Ta2NbVO10 (space group P-4m2) / HSE06 / threshold energy for strong absorption (10 per micrometer) 4.563 eV / reflectivity at 589 nm 12.95 % / n at 589 nm 2.124 / Im(ñ) at 589 nm 0.000 / n at 193 nm 2.393 / Im(ñ) at 193 nm 1.115
Ca2Pd3 (space group Cmce) / r2SCAN+rVV10 / atomic volume 20.8 Å^3/atom
ZnTlLiSe$_2$ (space group C2/m, monoclinic), (010) surface, 6.2 Å thick film / HSE06 / theoretical band gap E$_g$ 2.50 eV
Li6Ac2AsP3 (space group Cm) / HSE06 / θ$_D$ from elastic constants 364.1 K
CuMnBiSe3 (space group P21/m) / r2SCAN+rVV10 (remark: not the ground state) / largest local magnetic moment (spin contribution) 4.446 Bohr magnetons
Ti$_2$HfC$_2$N (space group I4mm, tetragonal) / HSE06 / theoretical band gap E$_g$ 0.00 eV
Nb6WIr (space group Amm2), V substituting for Nb (site 1 of 4), 1 in 24 / r2SCAN+SOC / energy of substitution 0.17 eV
Mo$_8$WNb$_2$ (space group C2/m, monoclinic), (100) surface, 7.8 Å thick film / MACE-MPA-0 (machine-learned potential) / surface energy γ 2.96 J/m²
η-Cu$_3$Ti$_3$O, Ag substituting for Cu ($\mathrm{Ag_{Cu}}$) (6-fold site), 1 out of 12 / mBEEF / density of states within about 0.4 eV of the Fermi energy 0.845 states/eV per atom
AuPd$_5$Sr$_8$ (space group I-4, tetragonal), Ag substituting for Pd ($\mathrm{Ag_{Pd}}$) (site 1 of 2), 5% Ag doping / r2SCAN / lattice constant a 9.458 Å / unit-cell parameter c 9.395 Å / average distance from the impurity site to the 8 nearest atoms 3.348 Å / volume change per atom 0.741 %
Al$_2$Ga$_3$As$_2$P$_3$ (space group F222, orthorhombic) / HSE06 / theoretical band gap E$_g$ 2.08 eV
Ru3IrCo3 (space group P3m1) / PBEsol / enthalpy of formation 0.09 eV/atom
V3MoRu12 (space group Imm2) / HSE06 (remark: doubtful: it includes the strain energy of another functional's geometry) / formation energy referenced to the P63/mmc phases of VRu$_3$ and MoRu$_3$ 0.317 meV atom⁻¹
PaCl$_4$ (space group I4$_1$/amd, tetragonal), (001) surface, 9.4 Å thick film / PBEsol (remark: doubtful) / WF 4.50 eV
Ti$_2$HfN (space group Cmmm, orthorhombic), (100) surface, 11.4 Å thick film / PBEsol / WF 4.21 eV
Sc$_3$Mg$_5$ (space group I4/mmm, tetragonal), (100) surface, 12.6 Å thick film / WC / density of states within about 0.2 eV of the Fermi energy 1.154 states/eV per atom
BiMoF$_6$ (space group R-3, rhombohedral), neutral vacancy on the Bi sublattice ($\mathrm{V_{Bi}}$), 32-atom supercell / MS-B86bl / total spin moment m$_s$ of the cell 9 Bohr magnetons / largest local magnetic moment (spin contribution) 2.587 Bohr magnetons
Ba$_3$SiO$_5$ (space group I4/mcm, tetragonal), Ni substituting for Si ($\mathrm{Ni_{Si}}$), 1 out of 4 / PBEsol / energy of substitution 8.41 eV
ZnPt$_2$Ge$_2$ (space group P-3m1, trigonal) / PBEsol / atomic volume 16.6 Å^3/atom
Nb$_3$Ta$_2$CN$_4$ (space group P-6m2, hexagonal), vanadium substituting for Nb (site 2 of 2), 1 out of 12 / PBEsol / energy of substitution 0.42 eV
ordered SnS$_{0.25}$Se$_{1.75}$ (space group Cm, monoclinic) / r2SCAN+D3(BJ) / mean layer spacing 6.205 Å
WTi$_2$CaO$_8$ (space group C2/m, monoclinic) / PBEsol (remark: doubtful: two programs disagree under PBEsol) / minimum optical phonon frequency ω$_{min}$ at the Γ point (imaginary modes negative) 68.04 cm⁻¹
In$_3$Hg$_2$Li$_3$S$_8$ (space group P-4, tetragonal) / HSE06 / theoretical band gap E$_g$ 2.36 eV
Sn3Ge7Si6 (space group Cm), neutral Sn vacancy (site 2 of 3), 32-atom cell / optB88-vdW / density of states within about 0.4 eV of the Fermi energy 0.176 states/eV per atom